compound & case & functional & remark & result \\
\hline
amorphous HfO2 surface with an OH density of 6.7 nm⁻² & Si2H6 adsorbed, 1.19 nm² of surface per supercell & rev-vdW-DF2//r2SCAN+rVV10 & not checked against measurements; one patch of a glass that a learned potential made & molecular adsorption energy (negative if bound) -0.50 eV \\
W(110)-(2×1)-O (0.5 ML, threefold hollow sites) & reaction Hf(NMe2)4 → Hf(NMe2)3* + NMe2* (Hf(NMe2)4 = tetrakis(dimethylamido)hafnium) at a full inhibitor layer of aniline (bound by aniline → C6H6N* + ½ H2; 3.5 per nm²), supercell area 1.70 nm², p_gas = 10 Pa & transition-state theory on r2SCAN+rVV10 & not checked against measurements; from a constrained structure, not a true saddle; the inhibitors move aside, over an unknown barrier; the product can fall back, so it assumes a further step that takes 1 s; with estimated vibrations & log10(r_net / s⁻¹) per site at 150 °C, competing reactions neglected -27.8; log10(r_net / s⁻¹) per site at 250 °C, competing reactions neglected -25.7; log10(r_net / s⁻¹) per site at 350 °C, competing reactions neglected -24.8 \\
amorphous WO3 with 4.1 OH per nm² (a model of tungsten's native oxide), carrying the product of O-H* + Ru(cymene)(chd) → O-Ru(chd)(cymene·H)* & reaction Ru(chd)(cymene·H)* + H2 → Ru(cymene·H)(H2)* + chd, supercell area 1.46 nm², p_gas = 10 Pa & transition-state theory on HSE06-D3(BJ)//r2SCAN+rVV10 & not checked against measurements; a higher saddle may lie on the way; a lower path may exist; an unconfirmed saddle; from a constrained structure, not a true saddle; one patch of a glass that a learned potential made; with estimated vibrations & log10 of the surface reaction rate constant relative to the adsorbed state, k in s⁻¹, T = 250 °C 1.1 \\
amorphous SiO2 surface with an OH density of 4.1 nm⁻² & H2O adsorbed on a full inhibitor layer of CF3COOH (bound by CF3COOH + OH* → C2O2F3* + H2O; 3.4 per nm²), 1.45 nm² of surface per supercell & ωB97M-V//r2SCAN+rVV10 & r2SCAN+rVV10 missed its lab check on layers' densities and losses; one patch of a glass that a learned potential made; the slab has a lower form & molecular adsorption energy (negative if bound) -0.54 eV \\
bare Ru(0001) surface & reaction Hf(MeCp)2Me2 → Hf(MeCp)2Me* + Me* (Hf(MeCp)2Me2 = dimethylbis(methylcyclopentadienyl)hafnium), 1.57 nm² of surface per supercell & optB88-vdW//r2SCAN+rVV10 & not checked against measurements; other bonds change too & energy change from isolated reactants to adsorbed products, surface annealed -3.43 eV \\
bare TiN(100) & reaction [C4H9S]* + TiBr4 → Br* + [C4H9S]TiBr3 at a full inhibitor layer of butanethiol (bound by BuSH → C4H9S* + ½ H2; 5.6 per nm²), less one molecule per cell,, 1.78 nm² cell, gas at 10 Pa & transition-state theory on optB88-vdW//r2SCAN+rVV10 & not checked against measurements; from a constrained structure, not a true saddle; in the adsorbed product the ligand only bridges to the surface; other bonds change too; the reference layer relaxed to a lower form; with estimated vibrations & log10(r_net / s⁻¹) per site at 250 °C, competing reactions neglected -16.4; log10(r_net / s⁻¹) per site at 400 °C, competing reactions neglected -13.0; log10(r_net / s⁻¹) per site at 550 °C, competing reactions neglected -10.8 \\
β-Si3N4(0001) with 6.0 × 10¹⁴ cm⁻² OH and 6.0 × 10¹⁴ cm⁻² NH & reaction O-[C4H12NSi]* + MoCl5 → O-MoCl4* + [C4H12NSi]Cl at a full inhibitor layer of bis(dimethylamino)dimethylsilane (bound by SiMe2(NMe2)2 + H* → SiC4H12N* + C2H7N; 2.0 per nm²), 1.50 nm² of surface per supercell & r2SCAN+rVV10 & not checked against measurements; an unconfirmed saddle; the slab has a lower form & transition-state energy referenced to the reactants at infinite separation 2.96 eV; ΔE‡ (from the adsorbed state) 3.62 eV \\
bare Cu(111) surface & reaction Si(OH)(OtBu)3 → C12H27O4Si* + H* (by O-H scission; Si(OH)(OtBu)3 = tris(tert-butoxy)(hydroxy)silane), supercell area 1.48 nm², p_gas = 10 Pa & transition-state theory on rev-vdW-DF2//r2SCAN+rVV10 & this method missed its lab check on sticking probabilities & Ea(from adsorbed state, 250 °C) in the Arrhenius rate law 0.79 eV; log10 of the surface reaction rate constant relative to the adsorbed state, k in s⁻¹, T = 250 °C 5.1; log10 kr (reverse reaction, kr in s⁻¹) at 250 °C 2.6; log10 of the probability of reaction per gas-surface collision at 250 °C -4.7 \\
amorphous Al2O3 with 7.2 OH per nm², carrying the product of O-H* + CoCp2 → O-Co(C5H5)* + CpH & H2 adsorbed, 1.11 nm² cell, gas at 10 Pa & transition-state theory on r2SCAN+rVV10 & not checked against measurements; includes a rearrangement of the surface; its electronic state is in doubt; one patch of a glass that a learned potential made; the precursor's own reaction is doubtful; the slab has a lower form & base-10 logarithm of the equilibrium fractional coverage of the intact adsorbate at 250 °C, without reactions -9.4 \\
amorphous MoO3 with 4.1 OH per nm² (a model of molybdenum's native oxide), carrying the product of O-H* + Ru(tmm)(CO)3 → O-Ru(CO)3(tmm·H)* & reaction Ru(CO)3(tmm·H)* + H2 → Ru(CO)2(tmm·H)(H2)* + CO, 1.46 nm² of surface per supercell & ωB97M-V//r2SCAN+rVV10 & not checked against measurements; one patch of a glass that a learned potential made & ΔE_rxn (separated reactants → adsorbed products) 0.52 eV; reaction energy between isolated reactants and isolated products 0.75 eV; by-product desorption energy 0.22 eV \\
Si(100)-(2×1), with one OH and one H on each dimer, and every OH on the same side of the row & reaction O-H* + Hf(MeCp)2Me(OMe) → O-Hf(MeCp)2Me* + MeOH (Hf(MeCp)2Me(OMe) = methoxo(methyl)bis(methylcyclopentadienyl)hafnium), 1.18 nm² cell & ωB97M-V//r2SCAN+rVV10 & r2SCAN+rVV10 missed its lab check on barriers & ΔE‡ (from the adsorbed state) 0.50 eV; transition-state energy referenced to the reactants at infinite separation -0.63 eV \\
bare Rh(111) surface & reaction Ru(tmm)(CO)3 → C7H5O3Ru* + H* (by C-H scission; Ru(tmm)(CO)3 = tricarbonyl(trimethylenemethane)ruthenium), 0.99 nm² of surface per supercell & r2SCAN+rVV10 & this method missed its lab check on barriers; other bonds change too; r2SCAN+rVV10's magnetism here may be an artefact & transition-state energy referenced to the reactants at infinite separation -3.52 eV; highest barrier measured from an on-path minimum 0.27 eV \\
bare Ir(111) & reaction MoCl5 → MoCl4* + Cl* at a full inhibitor layer of aniline (bound by aniline → aniline*; 1.3 per nm²), 1.59 nm² cell & r2SCAN+rVV10 & not checked against measurements & transition-state energy referenced to the reactants at infinite separation -4.16 eV; ΔE‡ (from the adsorbed state) 0.28 eV; ΔETS = ETS(with inhibitor) − ETS(without inhibitor), best site on each surface -0.15 eV; ΔE_rxn (separated reactants → adsorbed products) -5.24 eV \\
bare cubic TaN(100), distorted & reaction Hf(NEtMe)4 → C12H31HfN4* + H* (by C-H scission, on the surface's metal atoms; Hf(NEtMe)4 = tetrakis(ethylmethylamido)hafnium), 1.54 nm² cell & r2SCAN+rVV10 & not checked against measurements; a structure isn't fully relaxed; the ideal slab's distortion is peculiar to this cell & energy change from isolated reactants to adsorbed products, surface annealed -4.72 eV \\
hydroxylated m-ZrO2(-111), bridging OH coverage 4.5 nm⁻² & reaction O-H* + Ru(EtCp)(dmpd) → O-Ru(dmpd)* + EtCpH (Ru(EtCp)(dmpd) = (2,4-dimethylpentadienyl)(ethylcyclopentadienyl)ruthenium), 1.33 nm² of surface per supercell & rev-vdW-DF2//r2SCAN+rVV10 & not checked against measurements & ΔE_rxn (separated reactants → adsorbed products) 0.20 eV; reaction energy between isolated reactants and isolated products 1.70 eV; by-product desorption energy 1.49 eV \\
Mo(110)-(2×1)-O (0.5 ML, threefold hollow sites) & reaction Ru(EtCp)2 → C14H17Ru* + H* (by C-H scission, on the surface's metal atoms; Ru(EtCp)2 = bis(ethylcyclopentadienyl)ruthenium) at a full inhibitor layer of (dimethylamino)trimethylsilane (bound by SiMe3(NMe2) → SiC3H9* + C2H6N*; 1.1 per nm²), supercell area 1.82 nm², p_gas = 10 Pa & transition-state theory on rev-vdW-DF2//r2SCAN+rVV10 & not checked against measurements; an unconfirmed saddle; assumes that the H is carried off; the inhibitors move aside, over an unknown barrier; with estimated vibrations & log10(r_net / s⁻¹) per site at 150 °C, competing reactions neglected -7.2; log10(r_net / s⁻¹) per site at 250 °C, competing reactions neglected -6.0; log10(r_net / s⁻¹) per site at 350 °C, competing reactions neglected -5.2 \\
bare Co(0001) surface & reaction HfCl4 → HfCl3* + Cl* at a full inhibitor layer of ethanol (bound by EtOH → C2H5O* + ½ H2; 5.4 per nm²), less one molecule per cell,, supercell area 1.47 nm², p_gas = 10 Pa & transition-state theory on optB88-vdW//r2SCAN+rVV10 & not checked against measurements; from a constrained structure, not a true saddle; the inhibitors move aside, over an unknown barrier; the reference layer relaxed to a lower form; the top may be a constrained point on the way into the layer; with estimated vibrations & log10 of the surface reaction rate constant relative to the adsorbed state, k in s⁻¹, T = 250 °C 7.9 \\